Computed values

1. Ni1 Sc2 Si3 (P21/m): r2SCAN compression modulus 125 GPa
2. LiZnCl3 (Cmc21): HSE06+D3 theoretical direct gap Eg^dir 5.87 eV, D_calc 2.82 g/cm^3, ΔE vs. competing phases 13 meV/atom
3. Li2 Se3 Sn1 (Cc): r2SCAN+rVV10 D_calc 4.04 g/cm^3, ΔE vs. competing phases -7 meV/atom, cohesive energy per atom 3.41 eV per atom; vs measured: Li2 Se3 Sn1 (monoclinic): density = 4.078 g/cm³ (single crystal, calculated from X-ray cell)
4. O6 Rh1 Sc3 (R-3): r2SCAN formation energy per atom -3.1 eV per atom
5. chalcopyrite ZnSiAs2 (I-42d): a search for surface states (r2SCAN) (remark: may differ on a face or cut of like energy) theoretical band gap of the surface at the semilocal level 0.68 eV
6. (103) Al1 As16 Sn8 Zn7 surface (I-4): r2SCAN specific surface energy 0.7 J/m2
7. Zr2AuIn (P4/mmm): r2SCAN compression modulus 117 GPa
8. ScFe4Al8 (I4/mmm): r2SCAN shear modulus μ 90 GPa, Young modulus 218 GPa
9. SrAl2Te4 (I422): HSE06+D3 V/N 31 Å3/atom
10. dimorphite (As4S3), (100) surface plane: r2SCAN+rVV10 specific surface energy 0.2 J/m2
11. Cd2 Cl5 Rb1 (Cmcm): r2SCAN+rVV10 D_calc 3.84 g/cm^3, ΔE vs. competing phases 31 meV/atom, cohesive energy per atom 2.90 eV per atom
12. ScIn7Si8O28 (C2): r2SCANh formation energy per atom -2.7 eV per atom
13. Ti6O7 (C2/m): r2SCAN formation energy per atom -2.9 eV per atom
14. Ni1 Si16 Zr15 (Cm): r2SCAN compression modulus 139 GPa
15. InGeTe (R-3m): r2SCAN ΔE for the lowest-energy site swap of two unlike atoms 0.45 eV
16. Al2 Ce1 Cu4 (I4/mmm): r2SCAN signed spin polarisation of the current (majority +, minority −) 0.00 %, minimum plasma frequency over all directions 2.93 eV, intraband plasma frequency maximised over crystal directions 3.07 eV, ρλ product 21.1 10⁻¹⁶ Ω m², best-axis resistivity scaling figure of merit ρ0 × λ 19.4 10⁻¹⁶ Ω m², resistivity scaling figure of merit ρ0 × λ (worst axis) 22.1 10⁻¹⁶ Ω m²
17. Ni1 O3 P1 Sc1 Sr2 (P4/nmm): r2SCAN contribution of {001} to the surface area of the equilibrium crystal shape (ECS) 29.9 %
18. (116) In3 Rh4 Sc1 surface (I4/mmm): r2SCAN specific surface energy 1.6 J/m2
19. Mo3 N2 (R-3m): HSE06+D3 D_calc 9.83 g/cm^3, ΔE vs. competing phases 11 meV/atom
20. Ca2 O8 V3 (C2/m), double counting: following, kelvin: 600: r2SCAN+DMFT at 600 K, paramagnetic largest long-lived local moment along one axis in paramagnetic DMFT 0.99 Bohr magnetons
21. Fe4Ni3 (I4/mmm), (101) surface: r2SCAN WF 4.2 eV
22. Ho4 In3 (I4/mmm): r2SCAN+rVV10 V/N 26 Å3/atom
23. La1 N2 Zr1 (R-3m): r2SCAN+rVV10, for its lowest face surface energy 1.30 J/m2, work function Φ 1.76 eV
24. Mn4Fe3Al2 (P-1): r2SCAN D_calc 6.13 g/cm^3, ΔE vs. competing phases 89 meV/atom, cohesive energy per atom 3.87 eV per atom, N(EF) 0.57 per eV per atom